Calculations on Sr_Zr in baddeleyite (zirconium(IV) oxide) (charge -1, spin 1/2, about C1 symmetry, nucleus: Zr with 7 O at 1.98 to 2.34 Å, 2.11 Å from the atom with the most spin) with DD-PBE0 on HSE06 geometries (remark: this charge is never the stable one; the isotropic part is numerically unsure by about 3 MHz; the isotropic part lacks core polarization) yield a ⁹¹Zr isotropic hyperfine coupling constant of 13.1 MHz.